First-principles data

Compound  Symmetry  System  Theory  Remark  D(E) averaged from about 0.2 eV below to about 0.2 eV above EF [states/eV per atom]
intermetallic YRhPdZn(110) slab  F-43m  t_film = 6.8 Å  HSE06  doubtful  0.393